DFT results

rhombohedral zinc iron rhodium oxide (Zn₂Fe₃RhO₈) (No. 166), start: r²SCAN; DFT (r2SCAN); r²SCAN bandgap before the G₀W₀ correction 0.73 eV